DFT results

At the derived from r2SCAN+rVV10 and from the RPA on formation and cohesion (on r2SCAN's orbitals) level, trigonal ScZn₂LiS₄ (space group P3m1) shows a volumetric heat of formation (RPA, exothermic positive) of 12.89 kJ/cm³.